| Crystal | Symmetry | Functional | Result |
|---|---|---|---|
| Nb<sub>5</sub>Sb | Cmmm | r2SCAN | electronic density of states at the Fermi level N(E<sub>F</sub>) 0.79 per eV per atom |
| Mn<sub>6</sub>P<sub>7</sub>O<sub>24</sub> | P2<sub>1</sub>/m | r²SCAN+U | number of electrons in occupied 3d states per Mn atom 5.1; occupied Mn 3d band center relative to the Fermi level -2.65 eV; number of electrons in occupied 3p states per P atom 1.1; occupied P 3p band center relative to the Fermi level -6.72 eV; number of electrons in occupied 2p states per O atom 5.0; occupied O 2p band center relative to the Fermi level -4.44 eV |